First-principles data

[DD-RSH-CAM] half-Heusler ScPdSb, Te-for-Sb substitution (Te_Sb) (remark: further charges may be stable): transition level above valence band (+1/0) = 0.28 eV, transition level below conduction band (+1/0) = 0.03 eV
[HSE06] zinc-blende ZnTe, H-P pair (H_i–P_Te): transition level above valence band (0/-2) = 1.94 eV, transition level below conduction band (0/-2) = 0.30 eV
[HSE06] BiInTeS2 (space group P2_1/m, no. 11), N-for-Te substitution (N_Te): transition level above valence band (+1/-1) = 0.52 eV, transition level below conduction band (+1/-1) = 1.09 eV
[r2SCAN+rVV10 with HSE06 band edges] ordered Mg0.5Zn0.5Se (space group I-42d, no. 122), Mg vacancy defect (Vac_Mg) (remark: further charges may be stable): transition level above valence band (-1/-2) = 1.56 eV, transition level below conduction band (-1/-2) = 1.50 eV
[HSE06] Ba4Sb6O19 (space group I23, no. 197), Si-for-Sb substitution (Si_Sb) (remark: further charges may be stable): transition level above valence band (0/-1) = 1.00 eV, transition level below conduction band (0/-1) = 1.78 eV
[r2SCAN with HSE06 band edges] B3 beryllium selenide, N-for-Se substitution (N_Se): transition level above valence band (0/-1) = 0.20 eV, transition level below conduction band (0/-1) = 3.29 eV
[HSE06] Y3ONS2 (space group C2/m, no. 12), N-on-S antisite defect (N_S), site multiplicity 4, Wyckoff letter i, coordinates 0.22, 0, 0.15: transition level above valence band (0/-1) = 0.90 eV, transition level below conduction band (0/-1) = 2.33 eV
[r2SCAN with HSE06 band edges] TlAlGeS3 (space group P2_1/m, no. 11), S-on-Al antisite defect (S_Al): transition level above valence band (0/-1) = 0.01 eV, transition level below conduction band (0/-1) = 1.10 eV